CoMn₈ (I4/mmm, No. 139), on the lattice of CoNi8 / DFT-LDA / density of states N(E) averaged over approximately EF ± 0.2 eV: 1.613 states/eV per atom / largest atomic spin magnetic moment: 0.000 μB
Rb₄SnP₂ (R3̄m, No. 166) / r²SCAN+SOC / density of states N(E) averaged over approximately EF ± 0.2 eV: 1.142 states/eV per atom
Hf2Al (P-62m) / r²SCAN+rVV10 / density of states N(E) averaged over approximately EF ± 0.2 eV: 0.513 states/eV per atom
IrPtSn₄ (P4/mmm, No. 123) / DFT (PBEsol) / density of states N(E) averaged over approximately EF ± 0.2 eV: 0.267 states/eV per atom / intraband plasma frequency ωp (isotropic average): 5.094 eV / Drude ħω_p (ab-plane component): 5.221 eV / mean ρ0 × λ over crystal directions: 18.85 10⁻¹⁶ Ω m² / ρλ perpendicular to the c-axis: 18.14 10⁻¹⁶ Ω m² / ρλ along the c-axis: 20.44 10⁻¹⁶ Ω m²
CGe (I2₁2₁2₁, No. 24) / revTPSS / density of states N(E) averaged over approximately EF ± 0.2 eV: 0.030 states/eV per atom
Hf₄ZnSnN₂ (P6̄m2, No. 187) / r2SCAN meta-GGA / density of states N(E) averaged over approximately EF ± 0.2 eV: 0.306 states/eV per atom
NiIr₂ (P3̄m1, No. 164), on the lattice of RuIr2 / HSE06 hybrid DFT / density of states N(E) averaged over approximately EF ± 0.2 eV: 0.488 states/eV per atom / DOS spin polarization near EF: 13.21 % / largest atomic spin magnetic moment: 1.276 μB
ordered Ta₀.₅Nb₀.₅W (Fm3̄m, No. 225) / DFT (PBEsol) / density of states N(E) averaged over approximately EF ± 0.2 eV: 0.680 states/eV per atom / avg. Fermi velocity vF: 7.087 10⁵ m/s / GH: 87.31 GPa / Young's modulus E in the Hill approximation: 235.5 GPa / elastic constant C11: 404.5 GPa / elastic constant C12: 186.2 GPa